Relaxed structures from a DFT study of the reaction O-SiMe2(NMe2)* + O → O-SiOMe(NMe2)* + Me (ligand's substitution by a radical; following O-H* + SiMe2(NMe2)2 → O-SiMe2(NMe2)* + HNMe2; the grafted Si is bonded to one O of the surface) on α-cristobalite SiO2(101) with 4.9 single silanols per nm²

They can include metastable forms, forms that only their symmetry keeps from distorting, and reference structures, such as a clean host or a free molecule. Many lattices were held, and may come from another functional. Learned potentials proposed many of the starting structures, and made any amorphous part.

A slab (4 C, 27 H, 1 N, 64 O and 33 Si atoms), relaxed in r2SCAN+rVV10 with the first 40 atoms held:
129
Lattice="12.8567 0 0 -2.0524 12.6918 0 0 0 25" pbc="T T F"
H 7.08 2.814 6
H 3.353 5.987 6
H -0.375 9.16 6
H 8.755 12.333 6
H 1.73 0.184 6.474
H 10.859 3.357 6.474
H 7.132 6.53 6.474
H 3.405 9.703 6.474
O 5.86 1.102 7.332
O 2.133 4.275 7.332
O 11.262 7.448 7.332
O 7.535 10.621 7.332
Si 6.589 2.542 7.355
Si 2.862 5.715 7.355
Si -0.866 8.888 7.355
Si 8.264 12.061 7.355
Si 2.254 0.295 7.843
O 9.267 0.518 7.774
Si 11.383 3.467 7.843
O 5.539 3.691 7.774
Si 7.656 6.64 7.843
O 1.812 6.864 7.774
Si 3.929 9.813 7.843
O 10.941 10.037 7.774
O 0 2.816 7.898
O 9.129 5.989 7.898
O 5.402 9.162 7.898
O 1.675 12.335 7.898
Si 5.232 0.017 8.345
O 2.383 1.84 8.29
Si 1.505 3.19 8.345
O 11.512 5.013 8.29
Si 10.634 6.363 8.345
O 7.785 8.186 8.29
Si 6.907 9.536 8.345
O 4.058 11.358 8.29
O 7.806 2.577 8.414
O 4.078 5.75 8.414
O 0.351 8.923 8.414
O 9.481 12.096 8.414
Si 10.775 11.238 8.849
Si 9.108 1.72 8.853
O 10.409 2.677 8.865
Si 5.379 4.893 8.853
O 6.682 5.848 8.866
Si 1.651 8.067 8.857
O 2.955 9.02 8.865
O -0.773 12.187 8.868
O 5.258 0.622 9.843
O 1.534 3.83 9.824
O 10.666 7.007 9.822
O 6.932 10.177 9.823
O 10.518 10.665 10.337
O 8.929 1.155 10.355
O 5.186 4.329 10.357
O 1.457 7.512 10.365
O 0.096 2.132 11.218
O 9.189 5.336 11.207
O 5.449 8.52 11.223
Si 4.6 0.385 11.297
Si 0.859 3.562 11.259
Si 9.98 6.75 11.252
Si 6.248 9.932 11.258
O 1.727 11.68 11.288
O 3.603 1.621 11.608
O -0.175 4.758 11.592
O 8.958 7.953 11.582
O 5.243 11.147 11.591
Si 9.393 1.372 11.894
Si 5.654 4.547 11.893
Si 1.906 7.716 11.911
Si 11.025 10.842 11.862
O -0.369 10.189 12.015
O 7.126 3.941 12.147
O 10.867 0.765 12.152
O 3.384 7.117 12.163
O 9.508 2.939 12.274
O 5.761 6.114 12.275
O 2.001 9.272 12.333
O -1.687 12.4 12.27
O 5.748 0.39 12.438
Si 12.423 1.109 12.37
O 2.012 3.585 12.396
Si 8.675 4.317 12.367
O 11.131 6.753 12.39
Si 4.933 7.496 12.376
O 7.404 9.929 12.392
Si 1.14 10.641 12.391
Si 3.349 2.744 12.746
Si -0.405 5.884 12.736
Si 8.721 9.061 12.742
O 8.333 0.599 12.829
O 4.602 3.762 12.84
O 0.862 6.884 12.832
O 9.99 10.063 12.838
Si 5.046 12.245 12.775
O -0.176 1.817 13.82
O 8.909 5.039 13.815
O 5.17 8.207 13.829
O 1.23 11.374 13.823
H 0.747 1.81 14.118
O 3.006 2.023 14.17
H 9.813 4.986 14.158
O -0.75 5.151 14.152
H 8.681 7.396 14.24
H 6.082 8.187 14.157
O 8.389 8.313 14.151
H 4.931 10.539 14.201
O 4.9 11.504 14.207
H -0.417 4.253 14.275
H 3.481 1.203 14.356
H 2.288 7.748 15.042
H -1.668 10.994 15.022
H 3.023 9.336 15.267
H -0.1 7.464 15.405
Si 0.8 10.967 15.389
H -1.053 12.573 15.504
N 0.945 9.278 15.594
C 2.257 8.66 15.653
C -0.954 11.498 15.679
H -1.098 8.853 15.862
C -0.122 8.385 16.001
H 3.032 11.774 16.109
H 3.857 0.321 16.382
C 1.999 11.935 16.431
H 2.536 8.381 16.681
H -1.259 11.307 16.713
H -0.031 8.092 17.059
H 1.919 11.649 17.484

A slab (4 C, 27 H, 1 N, 64 O and 33 Si atoms), relaxed in r2SCAN+rVV10 with the first 40 atoms held:
129
Lattice="12.8567 0 0 -2.0524 12.6918 0 0 0 25" pbc="T T F"
H 7.08 2.814 6
H 3.353 5.987 6
H -0.375 9.16 6
H 8.755 12.333 6
H 1.73 0.184 6.474
H 10.859 3.357 6.474
H 7.132 6.53 6.474
H 3.405 9.703 6.474
O 5.86 1.102 7.332
O 2.133 4.275 7.332
O 11.262 7.448 7.332
O 7.535 10.621 7.332
Si 6.589 2.542 7.355
Si 2.862 5.715 7.355
Si -0.866 8.888 7.355
Si 8.264 12.061 7.355
Si 2.254 0.295 7.843
O 9.267 0.518 7.774
Si 11.383 3.467 7.843
O 5.539 3.691 7.774
Si 7.656 6.64 7.843
O 1.812 6.864 7.774
Si 3.929 9.813 7.843
O 10.941 10.037 7.774
O 0 2.816 7.898
O 9.129 5.989 7.898
O 5.402 9.162 7.898
O 1.675 12.335 7.898
Si 5.232 0.017 8.345
O 2.383 1.84 8.29
Si 1.505 3.19 8.345
O 11.512 5.013 8.29
Si 10.634 6.363 8.345
O 7.785 8.186 8.29
Si 6.907 9.536 8.345
O 4.058 11.358 8.29
O 7.806 2.577 8.414
O 4.078 5.75 8.414
O 0.351 8.923 8.414
O 9.481 12.096 8.414
Si 10.775 11.238 8.848
Si 9.108 1.72 8.853
O 10.409 2.677 8.865
Si 5.379 4.893 8.854
O 6.682 5.848 8.866
Si 1.651 8.066 8.857
O 2.955 9.02 8.865
O -0.773 12.187 8.868
O 5.256 0.62 9.844
O 1.535 3.829 9.825
O 10.666 7.007 9.822
O 6.931 10.176 9.824
O 10.514 10.665 10.335
O 8.93 1.155 10.356
O 5.187 4.33 10.357
O 1.457 7.507 10.363
O 0.101 2.127 11.218
O 9.192 5.331 11.207
O 5.451 8.517 11.223
Si 4.601 0.383 11.299
Si 0.861 3.56 11.259
Si 9.981 6.747 11.252
Si 6.25 9.929 11.259
O 1.728 11.679 11.293
O 3.603 1.619 11.611
O -0.176 4.753 11.592
O 8.957 7.948 11.584
O 5.243 11.143 11.595
Si 9.396 1.37 11.894
Si 5.656 4.546 11.894
Si 1.908 7.71 11.908
Si 11.026 10.838 11.858
O -0.368 10.181 12.003
O 7.128 3.938 12.145
O 10.87 0.763 12.151
O 3.386 7.11 12.16
O 9.51 2.937 12.276
O 5.765 6.112 12.277
O 2.004 9.266 12.327
O -1.684 12.395 12.27
O 5.751 0.39 12.438
Si 12.427 1.105 12.37
O 2.013 3.585 12.396
Si 8.677 4.314 12.368
O 11.133 6.75 12.389
Si 4.934 7.493 12.376
O 7.406 9.925 12.392
Si 1.138 10.632 12.387
Si 3.351 2.744 12.748
Si -0.404 5.88 12.736
Si 8.723 9.057 12.743
O 8.336 0.596 12.829
O 4.605 3.761 12.841
O 0.864 6.878 12.831
O 9.993 10.058 12.835
Si 5.048 12.244 12.777
O -0.172 1.811 13.821
O 8.909 5.037 13.815
O 5.166 8.205 13.829
O 1.218 11.352 13.826
H 0.752 1.807 14.117
O 3.007 2.026 14.173
H 9.813 4.982 14.159
O -0.749 5.148 14.153
H 8.684 7.395 14.242
H 6.077 8.187 14.159
O 8.394 8.312 14.154
H 4.921 10.542 14.206
O 4.901 11.507 14.211
H -0.416 4.25 14.275
H 3.489 1.214 14.37
H 2.262 7.699 15.044
H -1.694 10.939 15.02
H 2.994 9.291 15.242
H -0.113 7.407 15.429
Si 0.774 10.926 15.382
H -1.088 12.525 15.491
C 2.229 8.619 15.64
N 0.915 9.234 15.567
C -0.981 11.451 15.671
H -1.127 8.802 15.829
C -0.149 8.346 15.995
H 3.001 11.732 16.112
H 3.818 0.264 16.419
C 1.968 11.878 16.442
H 2.509 8.358 16.672
H -1.281 11.263 16.707
H -0.068 8.087 17.062
H 1.896 11.567 17.488

A slab (4 C, 27 H, 1 N, 64 O and 33 Si atoms), relaxed in r2SCAN+rVV10 with the first 40 atoms held:
129
Lattice="12.8567 0 0 -2.0524 12.6918 0 0 0 25" pbc="T T F"
H 7.08 2.814 6
H 3.353 5.987 6
H -0.375 9.16 6
H 8.755 12.333 6
H 1.73 0.184 6.474
H 10.859 3.357 6.474
H 7.132 6.53 6.474
H 3.405 9.703 6.474
O 5.86 1.102 7.332
O 2.133 4.275 7.332
O 11.262 7.448 7.332
O 7.535 10.621 7.332
Si 6.589 2.542 7.355
Si 2.862 5.715 7.355
Si -0.866 8.888 7.355
Si 8.264 12.061 7.355
Si 2.254 0.294 7.843
O 9.266 0.518 7.774
Si 11.383 3.467 7.843
O 5.539 3.691 7.774
Si 7.656 6.64 7.843
O 1.812 6.864 7.774
Si 3.929 9.813 7.843
O 10.942 10.037 7.774
O 0 2.816 7.898
O 9.129 5.989 7.898
O 5.402 9.162 7.898
O 1.675 12.335 7.898
Si 5.232 0.017 8.345
O 2.383 1.84 8.29
Si 1.505 3.19 8.345
O 11.512 5.013 8.29
Si 10.634 6.363 8.345
O 7.785 8.186 8.29
Si 6.907 9.536 8.345
O 4.058 11.358 8.29
O 7.806 2.577 8.414
O 4.078 5.75 8.414
O 0.351 8.923 8.414
O 9.48 12.096 8.414
Si 9.107 1.721 8.85
O 10.409 2.677 8.866
Si 5.377 4.888 8.854
O 6.679 5.847 8.867
Si 1.652 8.069 8.862
O 2.958 9.018 8.865
Si 10.775 11.238 8.85
O -0.774 12.189 8.868
O 5.288 0.651 9.823
O 1.534 3.826 9.828
O 10.662 7.004 9.824
O 6.907 10.161 9.833
O 5.179 4.283 10.341
O 10.522 10.672 10.341
O 8.924 1.152 10.35
O 1.464 7.549 10.385
Si 4.592 0.372 11.247
O 0.065 2.156 11.228
O 9.162 5.353 11.213
O 1.768 11.642 11.181
Si 0.864 3.567 11.267
Si 9.972 6.757 11.255
O 5.472 8.518 11.308
Si 6.256 9.937 11.291
O 3.552 1.575 11.541
O -0.142 4.784 11.605
O 8.965 7.971 11.588
O 5.254 11.159 11.623
Si 9.391 1.384 11.882
Si 5.636 4.488 11.883
Si 1.908 7.746 11.936
Si 11.041 10.861 11.862
O -0.342 10.234 12.001
O 7.12 3.905 12.141
O 10.854 0.76 12.153
O 5.725 6.055 12.239
O 3.376 7.129 12.192
O 9.521 2.953 12.251
O -1.687 12.423 12.263
O 5.725 0.404 12.404
Si 12.406 1.119 12.372
O 2.018 3.55 12.403
Si 8.661 4.315 12.36
O 11.123 6.748 12.393
Si 4.938 7.454 12.417
O 2.002 9.296 12.394
O 7.436 9.967 12.397
Si 1.168 10.688 12.362
Si 3.337 2.661 12.724
Si -0.4 5.904 12.748
Si 8.743 9.085 12.746
O 8.32 0.634 12.829
O 4.6 3.671 12.828
O 10.022 10.071 12.843
Si 5.03 12.284 12.765
O 0.849 6.925 12.852
O 1.238 11.533 13.736
O -0.207 1.812 13.833
O 8.888 5.016 13.819
O 5.184 8.038 13.911
H 3.147 0.882 14.038
O 3.038 1.849 14.109
H 9.8 4.984 14.146
H 0.705 1.771 14.156
O -0.744 5.166 14.162
H 6.103 8.211 14.162
O 8.401 8.343 14.158
O 4.864 11.564 14.193
H -0.409 4.268 14.277
H 8.69 7.426 14.251
H 1.906 11.319 14.498
H 3.525 9.212 15.044
H 5.315 1.372 15.353
H 1.816 9.15 15.51
H 7.041 1.485 15.702
Si 4.304 11.837 15.71
C 2.798 9.553 15.783
N 2.74 11.024 15.805
C 6.118 0.962 15.974
H 0.817 11.059 16.647
H 5.678 10.023 16.654
H 3.075 9.144 16.764
C 1.805 11.494 16.832
H 6.474 11.587 16.842
H 1.708 12.581 16.789
C 5.508 11.077 16.894
H 5.898 1.209 17.016
H 2.117 11.205 17.845
H 5.153 11.136 17.927

A slab (4 C, 27 H, 1 N, 64 O and 33 Si atoms), relaxed in r2SCAN+rVV10 with the first 40 atoms held:
129
Lattice="12.8567 0 0 -2.0524 12.6918 0 0 0 25" pbc="T T F"
H 7.08 2.814 6
H 3.353 5.987 6
H -0.375 9.16 6
H 8.755 12.333 6
H 1.73 0.184 6.474
H 10.859 3.357 6.474
H 7.132 6.53 6.474
H 3.405 9.703 6.474
O 5.86 1.102 7.332
O 2.133 4.275 7.332
O 11.262 7.448 7.332
O 7.535 10.621 7.332
Si 6.589 2.542 7.355
Si 2.862 5.715 7.355
Si -0.866 8.888 7.355
Si 8.264 12.061 7.355
Si 2.254 0.295 7.843
O 9.267 0.518 7.774
Si 11.383 3.467 7.843
O 5.539 3.691 7.774
Si 7.656 6.64 7.843
O 1.812 6.864 7.774
Si 3.929 9.813 7.843
O 10.941 10.037 7.774
O 0 2.816 7.898
O 9.129 5.989 7.898
O 5.402 9.162 7.898
O 1.675 12.335 7.898
Si 5.232 0.017 8.345
O 2.383 1.84 8.29
Si 1.505 3.19 8.345
O 11.512 5.013 8.29
Si 10.634 6.363 8.345
O 7.785 8.186 8.29
Si 6.907 9.536 8.345
O 4.058 11.358 8.29
O 7.806 2.577 8.414
O 4.078 5.75 8.414
O 0.351 8.923 8.414
O 9.481 12.096 8.414
Si 9.107 1.721 8.849
O 10.409 2.677 8.864
Si 5.377 4.889 8.854
O 6.679 5.847 8.867
Si 1.652 8.069 8.862
O 2.959 9.018 8.865
Si 10.776 11.238 8.85
O -0.773 12.189 8.868
O 5.287 0.652 9.823
O 1.534 3.827 9.827
O 10.663 7.006 9.823
O 6.905 10.16 9.833
O 8.926 1.152 10.349
O 5.179 4.283 10.341
O 10.524 10.672 10.341
O 1.464 7.549 10.385
Si 4.592 0.375 11.247
O 0.068 2.157 11.228
O 9.16 5.358 11.212
O 1.768 11.644 11.182
Si 0.865 3.569 11.266
Si 9.972 6.761 11.253
O 5.471 8.523 11.314
Si 6.256 9.94 11.292
O 3.55 1.577 11.541
O -0.143 4.786 11.603
O 8.966 7.976 11.587
O 5.256 11.163 11.625
Si 9.395 1.389 11.88
Si 5.636 4.489 11.882
Si 1.908 7.747 11.936
Si 11.042 10.862 11.862
O -0.341 10.236 12.002
O 7.121 3.908 12.142
O 10.856 0.763 12.154
O 9.524 2.958 12.245
O 5.724 6.057 12.239
O 3.376 7.13 12.192
O -1.685 12.425 12.262
O 5.726 0.409 12.403
Si 12.409 1.121 12.372
O 2.02 3.557 12.401
Si 8.662 4.318 12.359
O 11.122 6.75 12.391
Si 4.937 7.455 12.42
O 2.003 9.298 12.392
O 7.439 9.972 12.396
Si 1.169 10.69 12.362
Si 3.336 2.664 12.723
Si -0.401 5.905 12.746
Si 8.744 9.088 12.747
O 8.322 0.642 12.827
O 4.601 3.672 12.828
O 10.024 10.073 12.845
Si 5.033 12.292 12.764
O 0.848 6.926 12.85
O 1.239 11.535 13.736
O -0.203 1.815 13.832
O 8.892 5.018 13.818
O 5.184 8.036 13.916
H 3.146 0.887 14.04
O 3.034 1.854 14.108
H 9.804 4.989 14.143
H 0.711 1.778 14.152
O -0.747 5.167 14.16
H 6.103 8.207 14.166
O 8.399 8.345 14.157
O 4.869 11.578 14.194
H -0.413 4.269 14.276
H 8.692 7.43 14.253
H 1.912 11.329 14.494
H 3.531 9.231 15.04
H 5.333 1.39 15.374
H 1.823 9.171 15.512
H 7.059 1.497 15.728
Si 4.315 11.849 15.715
C 2.807 9.572 15.782
N 2.75 11.042 15.808
C 6.134 0.973 15.993
H 5.701 10.028 16.628
H 0.824 11.076 16.643
H 3.086 9.161 16.762
C 1.811 11.512 16.832
H 6.49 11.592 16.835
H 1.715 12.598 16.79
C 5.527 11.077 16.884
H 5.912 1.21 17.037
H 2.12 11.222 17.846
H 5.177 11.12 17.921

A slab (3 C, 24 H, 1 N, 65 O and 33 Si atoms, net moment 1 μB), relaxed in r2SCAN+rVV10 with the first 40 atoms held:
126
Lattice="12.8567 0 0 -2.0524 12.6918 0 0 0 25" pbc="T T F"
H 7.08 2.814 6
H 3.353 5.987 6
H -0.375 9.16 6
H 8.755 12.333 6
H 1.73 0.184 6.474
H 10.859 3.357 6.474
H 7.132 6.53 6.474
H 3.405 9.703 6.474
O 5.86 1.102 7.332
O 2.133 4.275 7.332
O 11.262 7.448 7.332
O 7.535 10.621 7.332
Si 6.589 2.542 7.355
Si 2.862 5.715 7.355
Si -0.866 8.888 7.355
Si 8.264 12.061 7.355
Si 2.254 0.295 7.843
O 9.267 0.518 7.774
Si 11.383 3.467 7.843
O 5.539 3.691 7.774
Si 7.656 6.64 7.843
O 1.812 6.864 7.774
Si 3.929 9.813 7.843
O 10.941 10.037 7.774
O 0 2.816 7.898
O 9.129 5.989 7.898
O 5.402 9.162 7.898
O 1.675 12.335 7.898
Si 5.232 0.017 8.345
O 2.383 1.84 8.29
Si 1.505 3.19 8.345
O 11.512 5.013 8.29
Si 10.634 6.363 8.345
O 7.785 8.186 8.29
Si 6.907 9.536 8.345
O 4.058 11.358 8.29
O 7.806 2.577 8.414
O 4.078 5.75 8.414
O 0.351 8.923 8.414
O 9.481 12.096 8.414
Si 9.107 1.724 8.843
Si 1.648 8.065 8.85
Si 10.78 11.237 8.85
O 10.411 2.676 8.868
Si 5.376 4.892 8.857
O 6.683 5.844 8.866
O 2.955 9.019 8.867
O -0.773 12.193 8.867
O 5.299 0.653 9.828
O 1.526 3.816 9.833
O 10.674 6.997 9.825
O 6.898 10.159 9.833
O 8.924 1.155 10.346
O 1.421 7.496 10.341
O 10.576 10.656 10.343
O 5.172 4.32 10.353
O 1.852 11.615 11.204
Si 4.651 0.357 11.27
O 0.15 2.144 11.312
Si 0.92 3.573 11.306
O 9.265 5.333 11.281
Si 10.063 6.747 11.292
Si 6.358 9.9 11.33
O 5.656 8.454 11.426
O 3.602 1.528 11.627
O -0.1 4.761 11.679
O 9.046 7.943 11.651
O 5.299 11.069 11.711
Si 2.018 7.645 11.84
Si 9.451 1.352 11.857
Si 5.704 4.474 11.878
O 3.487 6.998 11.897
Si -1.718 10.828 11.851
O 7.189 3.843 12.007
O -0.238 10.207 11.983
O 10.909 0.692 12.077
O 9.573 2.9 12.301
O 5.826 6.01 12.346
O 2.151 9.206 12.266
O 7.608 10.04 12.344
Si 1.294 10.568 12.311
O -1.61 12.39 12.26
O 5.801 0.363 12.415
Si 12.453 1.068 12.384
O 2.115 3.57 12.394
Si 8.707 4.266 12.364
O 11.247 6.762 12.387
Si 4.964 7.387 12.448
O 8.418 0.566 12.828
Si 3.408 2.672 12.763
O 4.706 3.63 12.837
Si -0.288 5.921 12.805
O 1.011 6.877 12.843
Si 8.844 9.079 12.789
Si 5.097 12.251 12.787
O 10.16 10.035 12.86
O 1.424 11.278 13.782
O 12.527 1.645 13.905
O 8.914 4.847 13.873
O 4.839 7.937 13.94
H 8.7 11.798 14.038
H 8.603 5.742 14.066
H 3.287 1.008 14.234
H 0.524 1.978 14.211
O 3.081 1.95 14.186
O 8.53 8.389 14.208
O -0.483 5.299 14.286
H 2.193 11.013 14.297
O 4.923 11.672 14.294
H 5.495 8.526 14.409
H 11.482 4.992 14.485
H 7.739 8.796 14.678
H 9.83 1.499 15.113
C 8.616 11.76 15.139
O 6.448 9.577 15.192
H 8.769 10.72 15.433
Si 5.858 10.992 15.462
N 7.291 12.19 15.471
H 9.369 12.438 15.544
H 8.128 1.194 15.604
C 9.168 0.9 15.745
H 9.453 1.085 16.792
H 4.148 10.65 17.141
C 5.024 11.303 17.079
H 4.683 12.333 17.204
H 5.678 11.04 17.914

A slab (3 C, 24 H, 1 N, 65 O and 33 Si atoms, net moment 1 μB), relaxed in r2SCAN+rVV10 with the first 40 atoms held:
126
Lattice="12.8567 0 0 -2.0524 12.6918 0 0 0 25" pbc="T T F"
H 7.08 2.814 6
H 3.353 5.987 6
H -0.375 9.16 6
H 8.755 12.333 6
H 1.73 0.184 6.474
H 10.859 3.357 6.474
H 7.132 6.53 6.474
H 3.405 9.703 6.474
O 5.86 1.102 7.332
O 2.133 4.275 7.332
O 11.262 7.448 7.332
O 7.535 10.621 7.332
Si 6.589 2.542 7.355
Si 2.862 5.715 7.355
Si -0.866 8.888 7.355
Si 8.264 12.061 7.355
Si 2.254 0.295 7.843
O 9.267 0.518 7.774
Si 11.383 3.467 7.843
O 5.539 3.691 7.774
Si 7.656 6.64 7.843
O 1.812 6.864 7.774
Si 3.929 9.813 7.843
O 10.941 10.037 7.774
O 0 2.816 7.898
O 9.129 5.989 7.898
O 5.402 9.162 7.898
O 1.675 12.335 7.898
Si 5.232 0.017 8.345
O 2.383 1.84 8.29
Si 1.505 3.19 8.345
O 11.512 5.013 8.29
Si 10.634 6.363 8.345
O 7.785 8.186 8.29
Si 6.907 9.536 8.345
O 4.058 11.358 8.29
O 7.806 2.577 8.414
O 4.078 5.75 8.414
O 0.351 8.923 8.414
O 9.481 12.096 8.414
Si 10.775 11.237 8.849
Si 9.111 1.722 8.85
O 10.409 2.681 8.866
Si 5.378 4.889 8.851
O 6.678 5.85 8.865
Si 1.652 8.064 8.857
O 2.953 9.023 8.866
O -0.772 12.186 8.87
O 5.201 0.636 9.831
O 1.554 3.859 9.808
O 10.687 7.018 9.816
O 6.893 10.187 9.83
O 5.209 4.271 10.336
O 10.509 10.667 10.334
O 8.968 1.15 10.358
O 1.486 7.482 10.358
O 0.227 2.121 11.228
O 9.215 5.35 11.195
Si 4.639 0.46 11.332
Si 0.924 3.583 11.26
Si 10.016 6.755 11.251
O 5.479 8.565 11.313
Si 6.289 9.967 11.309
O 1.865 11.716 11.494
O -0.16 4.738 11.595
O 8.998 7.957 11.593
O 3.615 1.656 11.682
O 5.304 11.175 11.735
Si 11.104 10.821 11.832
Si 9.516 1.393 11.866
Si 5.712 4.51 11.858
Si 1.958 7.675 11.898
O -0.284 10.163 11.866
O 10.986 0.784 12.11
O 7.186 3.897 12.114
O 5.849 6.092 12.145
O 9.611 2.963 12.228
O 3.436 7.066 12.151
O 5.918 0.606 12.313
Si 8.726 4.307 12.34
O 2.061 9.226 12.317
O -1.59 12.372 12.253
Si 12.547 1.093 12.368
O 2.083 3.68 12.378
O 11.169 6.746 12.387
Si 4.988 7.436 12.37
O 7.499 9.972 12.384
Si 1.176 10.583 12.436
Si -0.369 5.871 12.734
Si 8.797 9.081 12.739
Si 3.379 2.803 12.814
O 0.909 6.856 12.829
O 10.097 10.037 12.839
Si 5.123 12.401 12.772
O 8.498 0.627 12.86
O 4.675 3.783 12.859
O -0.06 1.772 13.829
O 8.949 5.002 13.804
O 5.253 7.972 13.891
O 1.047 11.041 13.966
H 0.866 1.779 14.132
H 9.864 4.971 14.122
H 6.192 8.081 14.111
O 2.992 2.174 14.244
O -0.725 5.151 14.157
O 8.424 8.344 14.152
H -0.353 4.27 14.296
H 8.756 7.443 14.258
O 4.808 11.862 14.272
H 1.546 11.833 14.351
H 3.584 1.456 14.626
O 4.443 0.207 15.087
H 4.419 9.083 15.474
Si 3.824 12.402 15.463
H 1.642 10.147 15.908
H 7.087 1.668 16.19
H 5.559 10.21 16.201
C 4.572 9.764 16.333
N 3.558 10.771 16.313
C 6.85 0.712 16.668
C 2.251 10.426 16.788
H 7.795 0.24 16.948
H 4.516 9.17 17.249
H 1.761 11.309 17.206
H 2.292 9.597 17.495
H 6.275 0.931 17.57

A slab (3 C, 24 H, 1 N, 65 O and 33 Si atoms, net moment 1 μB), relaxed in r2SCAN+rVV10 with the first 40 atoms held:
126
Lattice="12.8567 0 0 -2.0524 12.6918 0 0 0 25" pbc="T T F"
H 7.08 2.814 6
H 3.353 5.987 6
H -0.375 9.16 6
H 8.755 12.333 6
H 1.73 0.184 6.474
H 10.859 3.357 6.474
H 7.132 6.53 6.474
H 3.405 9.703 6.474
O 5.86 1.102 7.332
O 2.133 4.275 7.332
O 11.262 7.448 7.332
O 7.535 10.621 7.332
Si 6.589 2.542 7.355
Si 2.862 5.715 7.355
Si -0.866 8.888 7.355
Si 8.264 12.061 7.355
Si 2.254 0.295 7.843
O 9.267 0.518 7.774
Si 11.383 3.467 7.843
O 5.539 3.691 7.774
Si 7.656 6.64 7.843
O 1.812 6.864 7.774
Si 3.929 9.813 7.843
O 10.941 10.037 7.774
O 0 2.816 7.898
O 9.129 5.989 7.898
O 5.402 9.162 7.898
O 1.675 12.335 7.898
Si 5.232 0.017 8.345
O 2.383 1.84 8.29
Si 1.505 3.19 8.345
O 11.512 5.013 8.29
Si 10.634 6.363 8.345
O 7.785 8.186 8.29
Si 6.907 9.536 8.345
O 4.058 11.358 8.29
O 7.806 2.577 8.414
O 4.078 5.75 8.414
O 0.351 8.923 8.414
O 9.481 12.096 8.414
Si 10.776 11.238 8.85
Si 9.111 1.721 8.851
O 10.409 2.681 8.866
Si 5.378 4.889 8.852
O 6.678 5.85 8.865
Si 1.651 8.064 8.856
O 2.953 9.023 8.866
O -0.772 12.187 8.869
O 5.195 0.634 9.832
O 1.549 3.863 9.806
O 10.686 7.017 9.816
O 6.89 10.188 9.83
O 5.209 4.273 10.337
O 10.521 10.669 10.338
O 8.969 1.148 10.359
O 1.481 7.477 10.354
O 0.222 2.128 11.228
O 9.208 5.356 11.199
Si 4.635 0.466 11.335
Si 0.917 3.591 11.256
Si 10.012 6.76 11.251
O 5.473 8.566 11.312
Si 6.284 9.968 11.31
O 1.858 11.726 11.51
O -0.168 4.745 11.59
O 8.998 7.966 11.588
O 3.614 1.666 11.681
O 5.299 11.175 11.738
Si -1.75 10.828 11.84
Si 9.512 1.393 11.868
Si 5.71 4.514 11.86
Si 1.955 7.672 11.892
O -0.283 10.171 11.898
O 10.983 0.789 12.117
O 7.183 3.9 12.121
O 5.849 6.097 12.147
O 3.432 7.058 12.143
O 9.606 2.965 12.224
O 5.918 0.613 12.31
Si 8.723 4.31 12.342
O 2.066 9.224 12.302
O -1.591 12.381 12.257
Si 12.545 1.101 12.37
O 2.079 3.695 12.37
O 11.163 6.752 12.389
Si 4.981 7.437 12.368
O 7.493 9.973 12.386
Si 1.188 10.582 12.453
Si -0.375 5.876 12.733
Si 8.795 9.087 12.738
Si 3.371 2.815 12.81
O 0.905 6.86 12.828
O 10.091 10.048 12.841
Si 5.117 12.402 12.774
O 8.495 0.626 12.862
O 4.669 3.792 12.861
O -0.059 1.784 13.829
O 8.951 4.999 13.808
O 5.231 7.976 13.89
O 1.1 11.011 13.994
H 0.87 1.8 14.124
H 9.869 4.971 14.12
H 6.166 8.086 14.122
O 2.971 2.189 14.238
O -0.731 5.152 14.154
O 8.429 8.346 14.15
H -0.361 4.27 14.289
H 8.763 7.446 14.256
O 4.79 11.865 14.273
H 1.56 11.829 14.359
H 3.57 1.478 14.625
O 4.444 0.259 15.079
H 4.261 9.17 15.356
Si 3.818 12.437 15.459
H 7.143 1.677 16.155
H 1.639 9.934 16.227
H 5.451 10.128 16.213
C 4.43 9.748 16.283
N 3.495 10.829 16.331
C 6.869 0.739 16.65
H 7.797 0.24 16.942
C 2.211 10.572 16.919
H 1.658 11.503 17.029
H 4.303 9.076 17.133
H 6.3 0.995 17.547
H 2.328 10.04 17.867
